First-principles data

1. Zn2Hg3CdS6 (Cm), neutral Cd_{Zn} center (site 1 of 2), 36-atom cell, from the pure elements: HSE06 (remark: doubtful: it includes the strain energy of another functional's geometry) defect formation enthalpy ΔH_f 0.3 eV
2. IrY4Mg3 (P4/mmm), neutral V_{Y} center (14-fold site), 32-atom cell, from the pure elements: PET-MAD-S 1.6 (machine-learned potential) defect formation enthalpy ΔH_f 1.6 eV
3. Zn5AgCa2 (P2_1/m), neutral V_{Zn} center (8-fold site), 32-atom cell, from the pure elements: PBEsol defect formation enthalpy ΔH_f 1.1 eV
4. InRuLa (P31m), neutral La_{Ru} center (next to 3 In and 6 La), 27-atom cell, from the pure elements: r2SCAN+SOC defect formation enthalpy ΔH_f 1.0 eV